Calculated properties

| Crystal | Symmetry | Method | Result |
|---|---|---|---|
| SrMg3Cu | P21/m, monoclinic | r²SCAN | avg. Bader vol. (Sr) 21.7 Å^3; avg. Bader vol. (Mg) 20.1 Å^3; avg. Bader vol. (Cu) 41.6 Å^3 |
| Mg5FeO6 | C2/m, monoclinic | r²SCAN+U | avg. Bader vol. (Mg) 4.5 Å^3; avg. Bader vol. (Fe) 9.1 Å^3; avg. Bader vol. (O) 13.7 Å^3 |
| K3TaPo3Se | R3m, rhombohedral | r²SCAN+rVV10 | avg. Bader vol. (K) 23.7 Å^3; avg. Bader vol. (Ta) 19.4 Å^3; avg. Bader vol. (Po) 57.3 Å^3; avg. Bader vol. (Se) 44.0 Å^3 |
| TaNb2Mo | F-43m, cubic | r²SCAN | avg. Bader vol. (Ta) 17.5 Å^3; avg. Bader vol. (Nb) 16.3 Å^3; avg. Bader vol. (Mo) 19.1 Å^3 |
| Sr2Rh4Bi3Sb | P-4m2, tetragonal | r²SCAN | avg. Bader vol. (Sr) 19.6 Å^3; avg. Bader vol. (Rh) 23.2 Å^3; avg. Bader vol. (Bi) 26.5 Å^3; avg. Bader vol. (Sb) 25.0 Å^3 |
| LiGdAu2 | P63/mmc, hexagonal | r²SCAN | avg. Bader vol. (Li) 3.5 Å^3; avg. Bader vol. (Gd) 18.5 Å^3; avg. Bader vol. (Au) 29.9 Å^3 |
| YPd4CuIn2 | R-3m, rhombohedral | r²SCAN | avg. Bader vol. (Y) 14.2 Å^3; avg. Bader vol. (Pd) 19.5 Å^3; avg. Bader vol. (Cu) 12.6 Å^3; avg. Bader vol. (In) 17.1 Å^3 |
| La4RhPd3 | Pmm2 | r²SCAN | avg. Bader vol. (La) 23.1 Å^3; avg. Bader vol. (Rh) 26.6 Å^3; avg. Bader vol. (Pd) 27.3 Å^3 |
| NaAgC2 | P4/mmm, tetragonal | r²SCAN | avg. Bader vol. (Na) 9.7 Å^3; avg. Bader vol. (Ag) 30.3 Å^3; avg. Bader vol. (C) 16.7 Å^3 |
| Ti6MoRu | I4/mmm, tetragonal | r²SCAN | avg. Bader vol. (Ti) 14.3 Å^3; avg. Bader vol. (Mo) 21.6 Å^3; avg. Bader vol. (Ru) 23.2 Å^3 |
| AgBiP2S6 | P-1, triclinic | r²SCAN+rVV10 | avg. Bader vol. (Ag) 20.6 Å^3; avg. Bader vol. (Bi) 21.8 Å^3; avg. Bader vol. (P) 10.8 Å^3; avg. Bader vol. (S) 25.9 Å^3 |
| ZnSO4 | Pnma | r²SCAN | avg. Bader vol. (Zn) 9.1 Å^3; avg. Bader vol. (S) 3.4 Å^3; avg. Bader vol. (O) 14.0 Å^3 |
| NiP3O9 | P-1, triclinic | r²SCAN+U | avg. Bader vol. (Ni) 8.5 Å^3; avg. Bader vol. (P) 2.9 Å^3; avg. Bader vol. (O) 15.6 Å^3 |
| CuCrTaS4 | Imma, orthorhombic | r²SCAN | avg. Bader vol. (Cu) 13.4 Å^3; avg. Bader vol. (Cr) 9.8 Å^3; avg. Bader vol. (Ta) 12.4 Å^3; avg. Bader vol. (S) 22.1 Å^3 |
| Rb3Sc(OH)6 | R-3c, rhombohedral | r²SCAN | avg. Bader vol. (Rb) 25.7 Å^3; avg. Bader vol. (Sc) 8.5 Å^3; avg. Bader vol. (O) 17.8 Å^3; avg. Bader vol. (H) 3.5 Å^3 |
| CrRuRh6 | P4/mmm, tetragonal | r²SCAN | avg. Bader vol. (Cr) 9.7 Å^3; avg. Bader vol. (Ru) 13.4 Å^3; avg. Bader vol. (Rh) 14.3 Å^3 |
| CaCr6S8 | R-3, rhombohedral | r²SCAN | avg. Bader vol. (Ca) 14.7 Å^3; avg. Bader vol. (Cr) 10.5 Å^3; avg. Bader vol. (S) 24.6 Å^3 |
| BaCaAsF | P4/nmm, tetragonal | r²SCAN+rVV10 | avg. Bader vol. (Ba) 27.4 Å^3; avg. Bader vol. (Ca) 15.2 Å^3; avg. Bader vol. (As) 47.0 Å^3; avg. Bader vol. (F) 15.4 Å^3 |
| Ti2Ru5SiB2 | P4/mbm, tetragonal | r²SCAN | avg. Bader vol. (Ti) 9.3 Å^3; avg. Bader vol. (Ru) 15.7 Å^3; avg. Bader vol. (Si) 10.6 Å^3; avg. Bader vol. (B) 7.2 Å^3 |
| Ba2Ir3PtSn4 | P-4m2, tetragonal | r²SCAN | avg. Bader vol. (Ba) 24.7 Å^3; avg. Bader vol. (Ir) 26.8 Å^3; avg. Bader vol. (Pt) 24.8 Å^3; avg. Bader vol. (Sn) 20.4 Å^3 |
| ZrTi2In | P4/mmm, tetragonal | r²SCAN | avg. Bader vol. (Zr) 19.5 Å^3; avg. Bader vol. (Ti) 15.8 Å^3; avg. Bader vol. (In) 28.2 Å^3 |
| Ca(OH)F | Pmn21 | r²SCAN | avg. Bader vol. (Ca) 12.0 Å^3; avg. Bader vol. (O) 18.2 Å^3; avg. Bader vol. (H) 2.1 Å^3; avg. Bader vol. (F) 16.2 Å^3 |
| BaAg2Zn | R-3m, rhombohedral | r²SCAN | avg. Bader vol. (Ba) 30.9 Å^3; avg. Bader vol. (Ag) 26.8 Å^3; avg. Bader vol. (Zn) 21.1 Å^3 |
| Ta3Co4B7 | Cmcm, orthorhombic | r²SCAN | avg. Bader vol. (Ta) 11.3 Å^3; avg. Bader vol. (Co) 9.8 Å^3; avg. Bader vol. (B) 7.8 Å^3 |
| ScIn2 | Cmmm, orthorhombic | r²SCAN | avg. Bader vol. (Sc) 13.4 Å^3; avg. Bader vol. (In) 27.2 Å^3 |
| In3Sn4 | I4/mmm | r²SCAN | avg. Bader vol. (In) 26.2 Å^3; avg. Bader vol. (Sn) 27.7 Å^3 |
| C17H15ClCuN2O2 | P-1 | r²SCAN+rVV10 | avg. Bader vol. (N) 12.7 Å^3; avg. Bader vol. (H) 6.5 Å^3; avg. Bader vol. (Cu) 10.7 Å^3; avg. Bader vol. (C) 9.9 Å^3; avg. Bader vol. (O) 15.1 Å^3; avg. Bader vol. (Cl) 33.9 Å^3 |
| Ba2Au7Zn | P-4m2 | r²SCAN | avg. Bader vol. (Ba) 26.2 Å^3; avg. Bader vol. (Au) 24.7 Å^3; avg. Bader vol. (Zn) 17.0 Å^3 |
| VRh2Cu | P4/mmm, tetragonal | r²SCAN | avg. Bader vol. (V) 9.3 Å^3; avg. Bader vol. (Rh) 15.8 Å^3; avg. Bader vol. (Cu) 10.9 Å^3 |
| TlGaZrBr6 | P-31c, trigonal | r²SCAN+rVV10 | avg. Bader vol. (Tl) 32.8 Å^3; avg. Bader vol. (Ga) 22.8 Å^3; avg. Bader vol. (Zr) 12.9 Å^3; avg. Bader vol. (Br) 39.5 Å^3 |
| Ni2HfAl | P63/mmc, hexagonal | r²SCAN | avg. Bader vol. (Ni) 17.9 Å^3; avg. Bader vol. (Hf) 13.5 Å^3; avg. Bader vol. (Al) 7.5 Å^3 |
| Sr2SmCu2GaO7 | Ima2 | r²SCAN+U | avg. Bader vol. (Sr) 16.4 Å^3; avg. Bader vol. (Sm) 14.3 Å^3; avg. Bader vol. (Cu) 9.8 Å^3; avg. Bader vol. (Ga) 9.6 Å^3; avg. Bader vol. (O) 13.6 Å^3 |